DFT results

With r2SCAN meta-GGA, we obtain for WLa2BaO7 (P21/c) (at 300 K) a median MFP of heat-carrying phonons of 32 nm, a median speed of heat-carrying phonons of 2.4 km/s and a median τ of heat-carrying phonons of 12 ps. With r²SCAN+U, we obtain for V2CrScO6 (P1) a single-axis rms displacement u_rms (Sc, 298 K) of 0.064 Å, a single-axis rms displacement u_rms (Cr, 298 K) of 0.057 Å, a single-axis rms displacement u_rms (V, 298 K) of 0.059 Å and a single-axis rms displacement u_rms (O, 298 K) of 0.069 Å. Calculations on ZnMgSeS (P3m1) with r2SCAN meta-GGA yield a piezoelectric stress coefficient e33 maximized over crystal orientation of 0.36 C/m², a maximum longitudinal piezoelectric coefficient d33* of 5.6 pC/N, a maximum shear piezoelectric charge constant of 8.9 pC/N, a hydrostatic piezoelectric strain coefficient (magnitude) of 0.1 pC/N, an effective g33 along the optimum direction of 75.2 mV m/N and a maximum thickness-mode electromechanical coupling coefficient k_t² of 1.7 %. Calculations on kieserite-type NiSeO4·H2O with r²SCAN+U (remark: without LO-TO splitting) yield a highest optical phonon frequency at Γ of 3238 1/cm. With r2SCAN meta-GGA, we obtain for AlIn3N4 (Cm) (remark: signs depend on the cell's orientation) a linear EO (Pockels) coefficient r51 of 2.14 pm/V, a linear EO (Pockels) coefficient r11 of 0.32 pm/V, a linear EO (Pockels) coefficient r53 of 0.22 pm/V and a linear EO (Pockels) coefficient r31 of -0.20 pm/V. With r²SCAN + SOC, we obtain for free holes in Sn4Bi2Se7 (C2/m) (remark: The undoped crystal's own electrons and holes change the coefficient by 10 μV/K or more up to 10²⁰ per cm³ at 300 K, up to 10²⁰ at 600 K and up to 10²¹ at 900 K, and the second set's often at heavier doping and lower temperature too. Those values, of which some even have their sign reversed, hang on the overlap, and on giving electrons and holes the same relaxation time. r2SCAN can close a real gap. HSE06 gives these bands no gap) a peak relaxation-time-normalized power factor at 300 K of 8.8 ×10¹⁰ W/(m K² s), a peak relaxation-time-normalized power factor at 600 K of 8.7 ×10¹⁰ W/(m K² s) and a peak relaxation-time-normalized power factor at 900 K of 13 ×10¹⁰ W/(m K² s). With r²SCAN + SOC, we obtain for Hg2MgTe3 (Cmc21) (remark: The undoped crystal's own electrons and holes change the coefficient by 10 μV/K or more up to 10¹⁸ per cm³ at 600 K and up to 10¹⁹ at 900 K, and the second set's often at heavier doping and lower temperature too. Those values, of which some even have their sign reversed, hang on the gap, and on giving electrons and holes the same relaxation time. r2SCAN usually makes a gap too narrow. HSE06 gives these bands a gap of 0.83 eV) a Seebeck coefficient at zero doping and 300 K with 1/τ(E) ∝ DOS(E) of -890 μV K⁻¹, a Seebeck coefficient at zero doping and 600 K with 1/τ(E) ∝ DOS(E) of -440 μV K⁻¹ and a Seebeck coefficient at zero doping and 900 K with 1/τ(E) ∝ DOS(E) of -288 μV K⁻¹. With r2SCAN meta-GGA, we obtain for SrAl2P2O8F2 (P212121) (at 600 K) a median MFP of heat-carrying phonons of 2.5 nm, a median speed of heat-carrying phonons of 2.0 km/s and a median τ of heat-carrying phonons of 1.2 ps. Calculations on Fe2Rb3S4 (Pnma) with r²SCAN+rVV10 yield a single-axis rms displacement u_rms (Rb, 298 K) of 0.144 Å, a single-axis rms displacement u_rms (Fe, 298 K) of 0.111 Å and a single-axis rms displacement u_rms (S, 298 K) of 0.124 Å. With r2SCAN meta-GGA, we obtain for VSrO3Cl (Pnma) a Fröhlich coupling constant α for electrons of 5.64, a hole Fröhlich parameter αh of 6.09 and a ⟨ħω_LO⟩ of 51 meV. Calculations on Pb3O4 (red lead) (Pbam) with HSE06 + SOC yield an a-axis electrical conductivity per relaxation time σ/τ of the undoped material at 900 K of 6e-05 ×10¹⁸ per Ω m s, a b-axis electrical conductivity per relaxation time σ/τ of the undoped material at 900 K of 4.8e-05 ×10¹⁸ per Ω m s and a σcc/τ at zero doping and T = 900 K of 6.2e-05 ×10¹⁸ per Ω m s. Calculations on CaAl2S4 (calcium thioaluminate) (Pnma) with r2SCAN meta-GGA (remark: without LO-TO splitting) yield a highest optical phonon frequency at Γ of 496 1/cm.